Calculated properties

hybrid DFT (HSE06) run on WMo₂Se₂Te₄ (No. 187), neutral interstitial H, 36 atoms per supercell finished: calculated largest spacing between adjacent energy levels near the Fermi level = 0.705 eV, calculated E_LUMO − E_HOMO = 0.000 eV, maximum local spin moment = 0.533 μB
DFT-LDA run on MgC₂ (No. 136) finished: calculated largest spacing between adjacent energy levels near the Fermi level = 2.462 eV, calculated E_LUMO − E_HOMO = 2.462 eV